According to PBEsol, Pb on the Si site (Pb_Si) (site 2 of 3) in calcium metasilicate-walstromite (1-in-6 replacement) (remark: doubtful: two programs disagree under PBEsol) has a ΔE_sub of 7.56 eV.